Simulation summary

HI adsorbed on hydroxylated anatase TiO2(001), with 4.7 terminal OH per nm², coverage 0.78 per nm², intact
functional: rev-vdW-DF2//r2SCAN+rVV10
remark: not checked against measurements; the real surface's reconstruction is left out; at best metastable, as a reacted form is lower in r2SCAN+rVV10
adsorption energy (negative if bound): -0.34 eV